According to DFT (PBEsol), Ti2PtAl3 in Cmmm (+3% shear strain between [100] and [010]) has an electronic DOS in a window of about ±0.2 eV centered on the Fermi energy of 0.691 states/eV per atom, an energy relative to the unstrained structure of 4.298 meV atom⁻¹ and a shear component of the stress tensor of 3.023 GPa.
At the r2SCAN meta-GGA level, Hf2Mn2N in Cmmm shows an electronic DOS in a window of about ±0.2 eV centered on the Fermi energy of 0.615 states/eV per atom, a spin polarization near E_F of -17.76 %, a G_VRH of 93.68 GPa, an aggregate Young's modulus Y (VRH) of 223.5 GPa, a largest single-site spin moment (m_max) of 2.995 μ_B and a polycrystalline Poisson's ratio ν (Hill average) of 0.193.
At the DFT (PBEsol) level, Ga2MgPt4Zr in Amm2 shows an electronic DOS in a window of about ±0.2 eV centered on the Fermi energy of 0.342 states/eV per atom.
At the WC level, Ni3S4Zn in P-43m shows an electronic DOS in a window of about ±0.2 eV centered on the Fermi energy of 0.856 states/eV per atom.
According to r2SCAN meta-GGA, NbNi3Ti2 in Amm2 has an electronic DOS in a window of about ±0.2 eV centered on the Fermi energy of 0.853 states/eV per atom.
At the DFT (PBEsol) level, Rh4CuAl5 in P4/mmm shows an electronic DOS in a window of about ±0.2 eV centered on the Fermi energy of 0.245 states/eV per atom.
At the DFT (PBEsol) level, Ag9Li in P4/m (on the lattice of Ag9Cu) shows an electronic DOS in a window of about ±0.2 eV centered on the Fermi energy of 0.262 states/eV per atom.
According to DFT (PBEsol), Au4GeLi4 in I4/mmm has an electronic DOS in a window of about ±0.2 eV centered on the Fermi energy of 0.308 states/eV per atom.
At the HSE06 hybrid DFT level, BiTi in Pm-3m shows an electronic DOS in a window of about ±0.2 eV centered on the Fermi energy of 0.939 states/eV per atom and an avg. Fermi velocity v_F of 5.258 10⁵ m/s.
At the r2SCAN meta-GGA level, Co4GaRu3 in P4/mmm (on the lattice of Fe3Co4Ga) shows an electronic DOS in a window of about ±0.2 eV centered on the Fermi energy of 0.690 states/eV per atom, a spin polarization near E_F of -21.88 % and a largest single-site spin moment (m_max) of 1.791 μ_B.
At the TM level, NiSi5TaTi in P4/mmm shows an electronic DOS in a window of about ±0.2 eV centered on the Fermi energy of 0.611 states/eV per atom.
At the DFT (PBEsol) level, Ti3Co2NiSi3 in Cm shows an electronic DOS in a window of about ±0.2 eV centered on the Fermi energy of 0.582 states/eV per atom.
At the r2SCAN meta-GGA level, Ru2Sn2Sr in I4/mmm shows an electronic DOS in a window of about ±0.2 eV centered on the Fermi energy of 0.399 states/eV per atom.
According to r2SCAN meta-GGA, GaTi3 in I4/mmm has an electronic DOS in a window of about ±0.2 eV centered on the Fermi energy of 0.846 states/eV per atom and an avg. Fermi velocity v_F of 2.746 10⁵ m/s.
At the DFT-LDA level, Al2Co2NiRu in P3m1 (at 7.5 GPa) shows an electronic DOS in a window of about ±0.2 eV centered on the Fermi energy of 1.056 states/eV per atom, a spin polarization near E_F of 6.77 % and a largest single-site spin moment (m_max) of 0.233 μ_B.
According to optB88-vdW, MoO2Si in P3m1 (at 2 GPa) has an electronic DOS in a window of about ±0.2 eV centered on the Fermi energy of 0.309 states/eV per atom and an avg. Fermi velocity v_F of 5.658 10⁵ m/s.